InSn2 (space group I4/mmm) was studied in LDA+SOC, where its electronic density of states near the Fermi level (within about 0.2 eV) equals 0.529 states/eV per atom. Within r2SCAN+D3(BJ), As_S (3-fold site) in stibnite diantimony trisulfide (space group Pnma) (1 in every 24 substituted) is found to have an a of 11.51 angstrom, a unit-cell parameter b of 3.822 angstrom, a lattice parameter c of 11.21 angstrom, a doped-site bond distance d_avg, averaged over the 3 nearest neighbours of 2.685 angstrom and a ΔV_atom/V_atom of 0.241 %. The (110) surface of KAuC2 (space group P4/mmm) (12.0 Å film) was studied in HSE12, where its ionisation energy equals 5.79 eV. Co1 Mo1 Ru4 (space group P-6m2) was studied in DFT-PBEsol, where its shear sound speed (polycrystalline) equals 3.682 km/s and its θD from the mean sound velocity equals 516.4 K. an As2 Mg1 Ni4(001) slab (space group P4_2/mnm) (9.1 Å thin film) was studied in OFR2, where its electronic density of states near the Fermi level (within about 0.2 eV) equals 0.773 states/eV per atom. Mo2 Ru1 Se4 (space group P-1) was studied in DFT-HSE06, where its theoretical max. energy gap near EF equals 0.952 eV and its theoretical occupied-unoccupied gap equals 0.952 eV. In the lab, Mo2 Ru1 Se4 (Chevrel phase, R-3) shows a band gap of 1.3 eV. Within DFT-HSE06, Ga_Ir⁰ in Ga1 Ir3 Y2 (space group R-3m) (simulation box of 24 atoms) (remark: doubtful: the average over energy may be far from the value at the Fermi level itself, and can even change the other way) is found to have an electronic density of states near the Fermi level (within about 0.4 eV) of 0.422 states/eV per atom. Within rev-vdW-DF2, an Al2 Au2 Sr1(100) slab (space group I4/mmm) (6.5 Å thin film) is found to have a workfunction of 3.77 eV. V_In⁰ (next to 3 As and 1 Sb) in As6 In8 P1 Sb1 (space group Fmm2) (pure-element reservoirs, 32-atom supercell) was studied in DFT-HSE06 (remark: doubtful: it includes the strain energy of another functional's geometry), where its formation enthalpy equals 3.92 eV. Within PET-OMat-S (machine-learned potential), B substituting for Te in rock-salt GaTe (space group Fm-3m) (1 in 16) is found to have a substitutional energy of 2.44 eV. Within DFT-HSE06, an As1 Be2 P1 Sr1(100) slab (space group I4mm) (5.6 Å thin film) (remark: doubtful: the cells may differ in a second way, such as a distortion that only some of them made, so their differences needn't come from the stated change) is found to have a theoretical Eg of 0.27 eV. Within DFT-r2SCAN, Al1 N4 Sc1 Y2 (space group I-4) is found to have an a of 5.004 angstrom and a lattice parameter c of 9.599 angstrom. Within DFT (LDA), a Pt3 Ru4(110) slab (space group I4/mmm) (9.5 Å thin film) (remark: doubtful: it includes the strain energy of another functional's geometry) is found to have a specific surface energy of 3.38 J/m^2. Within DFT-r2SCAN, IrPt7 (space group Fm-3m) is found to have an a of 7.855 angstrom. Within DFT-PBEsol, Au3 Lu1 (space group Pmmn) is found to have a volume per atom of 18.5 Å3/atom. Within DFT-PBEsol, Ga_Zn (site 2 of 3) in Hf2 Sc1 Zn9 (space group C2/m) (1 in every 27 substituted) is found to have an electronic density of states near the Fermi level (within about 0.4 eV) of 0.621 states/eV per atom. V substituting for Ti (site 3 of 3) in Mg2HfTi3O10 (space group Cm) (11.1% V) was studied in DFT-r2SCAN, where its total spin moment per cell equals 1 μ_B and its largest single-site spin moment (m_max) equals 0.791 μ_B. a Ga3 Sr2(001) slab (space group Cmcm) (4.3 Å thin film) was studied in DFT-HSE06, where its electronic density of states near the Fermi level (within about 0.2 eV) equals 0.313 states/eV per atom. Cd_Au in purple plague (gold dialuminide) (1 in every 8 substituted) was studied in DFT-PBEsol, where its electronic density of states near the Fermi level (within about 0.4 eV) equals 0.277 states/eV per atom. an ordered YIn0.2Al0.8(110) slab (space group P4/mmm) (7.6 Å thin film) was studied in DFT-r2SCAN, where its workfunction equals 3.69 eV. Within DFT-PBEsol, F_O in Ca1 Cu1 O2 (space group P4/mmm) (1 in every 16 substituted) is found to have a substitutional energy of -1.21 eV. Within DFT (LDA), a Ge4 Pd3(11-20) slab (space group R-3m) (3.9 Å thin film) (remark: doubtful: it includes the strain energy of another functional's geometry) is found to have a specific surface energy of 1.18 J/m^2. Within DFT-PBEsol, Ti-site vanadium in Ge3 Nb2 Ti3 (space group P6_3/mcm) (1 in every 12 substituted) is found to have a substitutional energy of 1.08 eV. Zn_Mg (4-fold site) in Mg2Ge (dimagnesium germanide) (space group P31m) (1 in every 18 substituted) was studied in DFT-r2SCAN, where its substitutional energy equals 0.39 eV.